Computed values

When SrTiO3 (perovskite, Pm-3m) is measured, the band gap is 3.26 eV. We ran r2SCAN+rVV10 on SrTiO3 in P4mm and found that its calculated electronic band gap is 2.2 eV.